intermetallic ZrNi<sub>4</sub>In [F-43m, no. 216], In–Zr exchange defect, charge: 0
functional: r²SCAN
ΔE for site exchange of a nearby atom pair: 1.10 eV

cobalt tin boride Co<sub>21</sub>Sn<sub>2</sub>B<sub>6</sub> [Fm-3m, no. 225], Co–Sn exchange defect, charge: 0
functional: r²SCAN
ΔE for site exchange of a nearby atom pair: 0.50 eV